## amorphous Zr41Si33Hf26 oxide
r²SCAN+rVV10 results
remark: a learned potential made the glass
density: 5.31 g/cm³